Simulation summary

Crystal  Space group  System  experiment  Method  Remark  Result
Cd2MgTe3  Imm2  -  -  r²SCAN+rVV10  -  volume 34.2 Å³/atom
CrHfB4  P6/mmm  (20-23) slab  -  r²SCAN  -  surface energy 2.90 J/m2
BiRhMg  F-43m  -  -  r²SCAN+rVV10  -  density 8.80 g/cm³; energy above competing phases 45 meV/atom; cohesive energy 3.72 eV/atom; states at Fermi level 0.58 per eV per atom
HgCuAgGeTe4  I-4  (110) slab  -  r²SCAN+rVV10  -  surface energy 0.48 J/m2
Bi2Cd  Pnnm  -  -  r²SCAN+rVV10  -  formation energy 0.08 eV/atom
ordered CdTe0.25Se0.75  I-42m  temperature: 300, bands: hse06, carriers: electrons, doping: 19  -  AMSET without the carriers' screening of phonons (r²SCAN's bands fitted to HSE06's, with spin-orbit coupling)  -  mobility of electrons at 300 K by AMSET 485 cm²/(V s); mobility of electrons at 300 K by AMSET along the second-best axis 473 cm²/(V s); share of polar phonons in the pure crystal's scattering of electrons at 300 K 97 %; rate at which polar phonons scatter electrons in the pure crystal at 300 K 30.7 per ps; mobility with 10¹⁹ electrons per cm³ at 300 K by AMSET 254 cm²/(V s); conductivity with 10¹⁹ electrons per cm³ at 300 K by AMSET 406 S/cm
AlTi3  P63/mmc  -  resistivity = 210 μΩ cm  GGA-PBEsol  -  resistivity at 300 K 53.7 μΩ cm
chalcopyrite LiGaTe2  I-42d  -  -  r²SCAN  -  lattice thermal conductivity along a at 300 K by the Boltzmann equation in r2SCAN 5.75 W/(m K); lattice thermal conductivity along b at 300 K by the Boltzmann equation in r2SCAN 5.75 W/(m K); lattice thermal conductivity along c at 300 K by the Boltzmann equation in r2SCAN 8.11 W/(m K); free path beyond which half of the heat is carried at 300 K by the Boltzmann equation in r2SCAN 130.3 nm; mean lattice thermal conductivity with one isotope of each element at 300 K by the Boltzmann equation in r2SCAN 6.75 W/(m K); share of the heat-carrying phonons' scattering that is by four-phonon collisions at 300 K by the Boltzmann equation in r2SCAN 19.3 %
Mg2Si  Pnma  -  -  r²SCAN  -  phonon-limited resistivity at 300 K along the best direction in r2SCAN, with any correction for spin-orbit coupling 48.52 μΩ cm
Hf3Si2  P4/mbm  -  -  r²SCAN, intrinsic part, bands filled at 300 K  -  spin Hall conductivity in r2SCAN with the spin along its own flow 10 ħ/e S/cm; spin Hall conductivity in r2SCAN -300 ħ/e S/cm
NaB3H8  Pmmn  -  -  r²SCAN+rVV10  -  density 1.04 g/cm³; energy above competing phases 62 meV/atom; cohesive energy 3.43 eV/atom
NbO5P  Cc  -  -  r²SCAN  -  shear modulus 47 GPa; Young's modulus 114 GPa
ThLi4Ge2  P42/mnm  -  -  r²SCAN  -  volume 18.5 Å³/atom
Mg4CdSe5  I-4  temperature: 600, bands: hse06, carriers: electrons, doping: 19  -  AMSET without the carriers' screening of phonons (r²SCAN's bands fitted to HSE06's, with spin-orbit coupling)  -  Seebeck coefficient with 10¹⁹ electrons per cm³ at 600 K by AMSET -194 μV/K; peak power factor with electrons at 600 K by AMSET 3.1 μW/(cm K²); peak power factor with electrons at 600 K by AMSET along the best axis 3.1 μW/(cm K²); ratio of the best axis's peak power factor with electrons at 600 K by AMSET to the worst axis's at that doping 1.0; peak figure of merit with electrons at 600 K for an assumed lattice 0.16
ordered Mg0.2Cd0.8Te  I-4m2  -  -  r²SCAN, on the structure from HSEsol  -  electronic permittivity in r2SCAN 6.82
Ca2Y2O5  Cmce  -  -  HSE  -  magnetic moment 0.00 μB/atom
ZnHg2Se2S  Cmc21  (100) slab  -  r²SCAN+rVV10  -  ionization potential 5.84 eV
TaSiAs  P4/nmm  -  -  GGA-PBEsol  -  density 9.94 g/cm³; energy above competing phases -36 meV/atom; states at Fermi level 0.24 per eV per atom
Zn2CdMgTe4  I-4  temperature: 900, bands: hse06, carriers: holes, doping: 19  -  r²SCAN's bands fitted to HSE06's (with spin-orbit coupling)  -  band gap of the bands used, in HSE06 with spin-orbit coupling 2.04 eV
CuPt-ordered Ga0.5Al0.5As  R3m  -  -  HSE06+D3  -  calculated least direct gap 1.93 eV; calculated band gap with spin-orbit coupling 1.82 eV; density 4.63 g/cm³; energy above competing phases 4 meV/atom
L12 Ni3Si  -  -  -  r²SCAN  -  magnetic moment 0.00 μB/atom
CrCaO4  I41/amd  -  formation enthalpy = -1379 kJ/mol (298.15 K)  r²SCAN+U  -  formation energy -2.46 eV/atom
Lu3Pt2Ga9  Immm  -  -  r²SCAN  -  density 10.35 g/cm³; energy above competing phases 29 meV/atom; cohesive energy 4.25 eV/atom; states at Fermi level 0.26 per eV per atom
BiBr2Cl  C2/m  -  -  HSE06+D3  -  magnetic moment 0.00 μB/atom
MnNaRb2F6  I4/mmm  -  -  HSE06 with independent particles  -  Abbe number on HSE06's bands 64.1; electronic permittivity by independent particles on HSE06's bands 2.14; absorption coefficient at 193 nm on HSE06's bands 1.96 per μm
TaLaN3  P21/c  -  -  r²SCAN  -  lattice thermal conductivity along a at 300 K by the Boltzmann equation in r2SCAN 5.57 W/(m K); lattice thermal conductivity along b at 300 K by the Boltzmann equation in r2SCAN 4.67 W/(m K); lattice thermal conductivity along c at 300 K by the Boltzmann equation in r2SCAN 6.76 W/(m K); free path beyond which half of the heat is carried at 300 K by the Boltzmann equation in r2SCAN 23.8 nm; mean lattice thermal conductivity with one isotope of each element at 300 K by the Boltzmann equation in r2SCAN 5.38 W/(m K); share of the heat-carrying phonons' scattering that is by four-phonon collisions at 300 K by the Boltzmann equation in r2SCAN 6.9 %
In3NbTi4  I4/mmm  -  -  r²SCAN  -  ratio of the second-greatest to the greatest of the three principal plasma energies 1; share of sunlight that a flat surface absorbs 43 %; transmittance of daylight through a film 10 nm thick 19 %; plasmonic quality −ε1/ε2 at 633 nm 0.00; reflectance at 633 nm 57 %; contrast of the reflectance between polarisations at 633 nm 2 points
Tl2SeS  Fmmm  -  -  HSE  -  calculated least direct gap 1.39 eV
post-perovskite PtCaO3  -  -  -  r²SCAN+rVV10  -  density 8.32 g/cm³; energy above competing phases -36 meV/atom; cohesive energy 5.23 eV/atom
Ta6C3N  R3  (20-25) slab  -  r²SCAN+rVV10  -  surface energy 3.41 J/m2
SnHfO4  P2/c  temperature: 600, bands: hse06, doping: 19  -  r²SCAN's bands fitted to HSE06's (with spin-orbit coupling)  -  band gap of the bands used, in HSE06 with spin-orbit coupling, negative for an overlap 5.26 eV
GeSb4Se4  P-3m1  -  -  r²SCAN+D4  only rough, in a semimetal  ratio of the second-greatest to the greatest of the three principal plasma energies 1